optB88-vdW//rev-vdW-DF2 run on reaction IrCp(CO)2* → Ir(cyclo[CCHCHCHCH])(CO)2* + H* on Ir(100) (remark: this method puts whole depositions too far uphill; an adsorbate's ring lies on the surface, and has nearly left its metal) finished: reaction energy (each species adsorbed separately) = -0.55 eV
r2SCAN ΔSCF on r2SCAN+rVV10 geometries run on bare TiN(100), surface Ti atom (bonded to H and 5 N; 0.1 Å below the adsorbate-free surface's top heavy atom; one of 2 alike) beside intact adsorbed SiH3Cl, coverage 0.86 per nm² (remark: its lab check passed, but had no case like this; its calibration, in a metal, may not carry over; at best metastable, as a reacted form is lower) finished: core-level Ti 2p3/2 binding energy (from the Fermi level, calibrated to one measured line) = 454.72 eV